First-principles data

formula	system	theory	remark	binding energy of the Ta 4f7/2 photoemission line (zero at the Fermi level, calibrated using one measured line) [eV]	ΔE<sub>B</sub>(Ta 4f7/2) relative to the substrate line [eV]
pristine Ta(110)	surface Ta atom (bonded to 10 Ta, and to Cl of the adsorbate; 0.1 Å above the adsorbate-free surface's top heavy atom; one of 6 alike) beside reacted Cl2 (split into 2 × Cl (on Ta)), surface coverage 0.81 nm⁻²	RPBE ΔSCF on r²SCAN+rVV10 geometries	other products may be lower	22.03	0.46